Simulation summary

wurtzite AlN with 16.7% Ga and 16.7% Gd on the cation sublattice, cell and ions relaxed to zero stress, single Al32Ga8Gd8N48 SQS cell
functional: PBEsol
static permittivity perpendicular to c (at fixed strain): 10.32
static permittivity along c (at fixed strain): 12.32

C2H2(ad) → 2 CH(ad) on Rh(111) (CHC precoverage: 3.0 nm⁻²), periodic surface cell of 1.01 square nanometres
functional: harmonic transition-state theory on rev-vdW-DF2
remark: this method missed its lab check on clean surfaces' barriers
log10 of the forward rate constant in s⁻¹ (200 °C): 3.9
log10 of the forward rate constant in s⁻¹ (300 °C): 5.5
log10 of the forward rate constant in s⁻¹ (400 °C): 6.6
log10 of the backward rate constant in s⁻¹ (300 °C, per site at unit coverages): 2.4

gas-phase reaction Sb(vinyl)3 → SbH(vinyl)2 + C2H2
functional: ωB97M-V//PBE0-D3(BJ)
remark: not checked against measurements
activation enthalpy at 298 K (one step): 314.0 kJ/mol
Gibbs energy of activation at 298 K and 1 bar (one step): 313 kJ/mol
Gibbs energy of activation at 500 K and 1 bar (one step): 311 kJ/mol
Gibbs energy of activation at 700 K and 1 bar (one step): 308 kJ/mol

gas-phase reaction AsEt3 + HF → AsEt2F + C2H6
functional: ωB97M-V//PBE0-D3(BJ)
remark: not checked against measurements; the barrier from the reactants' complex may be much higher
activation enthalpy at 298 K (one step, from separated reactants): 194.5 kJ/mol
Gibbs energy of activation at 298 K and 1 bar (one step, from separated reactants): 236 kJ/mol
Gibbs energy of activation at 500 K and 1 bar (one step, from separated reactants): 264 kJ/mol
Gibbs energy of activation at 700 K and 1 bar (one step, from separated reactants): 292 kJ/mol

solid In2I6, molecular crystal, space group P21/c, 2 formula units per primitive cell, hypothetical packing copied from the Ga analogue
functional: PBE0-D4//rev-vdW-DF2
remark: the same calculation in rev-vdW-DF2 missed its lab check on differences between like compounds; melting and decomposition are ignored; the real compound may be bridged, and far less volatile
log10 of the vapor pressure in Pa (25 °C): -8.0
log10 of the vapor pressure in Pa (150 °C): -1.4
log10 of the vapor pressure in Pa (200 °C): 0.3
log10 of the vapor pressure in Pa (250 °C): 1.6
sublimation temperature at a vapor pressure of 1 Torr: 543 K

gas-phase bond fission of SeO2Br2 yielding SeO2Br + Br
functional: ωB97M-V//ωB97X-D3(BJ)
remark: not checked against measurements
bond dissociation energy at 0 K: 1.37 eV

amorphous indium-zinc oxide (1:3 In:Zn), O atom (bonded to 4 Zn; 3.62 Å from the defect) at interstitial H (charge +1; as a hydroxyl; nearest metals Zn at 2.4 Å, Zn at 2.5 Å, Zn at 2.5 Å, Zn at 2.5 Å and In at 2.6 Å)
functional: r2SCAN
remark: such values missed their lab check; a learned potential made the glass
quadrupole coupling C_Q of ¹⁷O: 3.10 MHz
field-gradient asymmetry η: 0.81

amorphous SiO2 with 4.1 OH per nm², reaction O-[C3H9Si]* + MoOCl4 → O-MoOCl3* + [C3H9Si]Cl at a full inhibitor layer of (dimethylamino)trimethylsilane (bound by SiMe3(NMe2) + H* → SiC3H9* + C2H7N; 2.8 per nm²), less one molecule per cell,, 1.45 nm² cell, gas at 10 Pa
functional: transition-state theory on HSE06-D3(BJ)//r²SCAN+rVV10
remark: not checked against measurements; from a constrained structure, not a true saddle; one patch of a glass that a learned potential made; the slab has a lower form; with estimated vibrations
log10 of the net rate per site in s⁻¹, ignoring competing reactions (250 °C): -14.2
log10 of the net rate per site in s⁻¹, ignoring competing reactions (400 °C): -11.1
log10 of the net rate per site in s⁻¹, ignoring competing reactions (550 °C): -9.2

surface reaction CCH2CH2C_ads → CCH2CHC_ads + H_ads on single-crystal Ir(111)
functional: harmonic transition-state theory on rev-vdW-DF2
remark: this method missed its lab check on barriers
log10 of the forward rate constant in s⁻¹ (200 °C): 3.7
log10 of the forward rate constant in s⁻¹ (300 °C): 5.4
log10 of the forward rate constant in s⁻¹ (400 °C): 6.5
log10 of the backward rate constant in s⁻¹ (300 °C, per site at unit coverages): 6.8

amorphous-phase InGaZnO4, O atom (bonded to 3 In and 1 Ga; 3.40 Å from the defect) at an O vacancy (charge 0; the missing O was bonded to 1 In, 1 Ga and 1 Zn; nearest metals In at 1.8 Å, Zn at 1.9 Å, Ga at 2.3 Å, In at 2.9 Å and In at 3.5 Å)
functional: LAK on r²SCAN geometries
remark: such values missed their lab check; a learned potential made the glass
quadrupole coupling C_Q of ¹⁷O: 3.20 MHz

bare copper(111), bis(ethylcyclopentadienyl)ruthenium adsorbed on a full inhibitor layer of iodoethane (bound by EtI → C2H5* + I*; 2.7 per nm²), 1.48 nm² periodic slab model
functional: r²SCAN+rVV10
remark: not checked against measurements
molecular adsorption energy (negative if bound): -0.73 eV

ionizing collision of an electron with a free HfS molecule yielding Hf + S⁺ + 2e
functional: CCSD(T)//ωB97X-D3(BJ)
remark: not checked against measurements; includes a large, rough spin-orbit shift; an atom's spin-orbit lowering may be too small
thermochemical threshold energy at 0 K: 16.28 eV